We ran r²SCAN on rhombohedral AsTlF₆ (space group R3̄) and found that its CBM effective mass is 0.71 m₀. We ran GGA-PBEsol on orthorhombic MoRu₂Al₆ (space group Fmmm) and found that its lattice parameter a is 4.484 Å, its length of lattice vector b is 8.464 Å, its c-axis lattice parameter is 13.49 Å, its density ρ is 5.968 g/cc and its average nearest-neighbor distance ⟨dNN⟩ is 2.583 Å.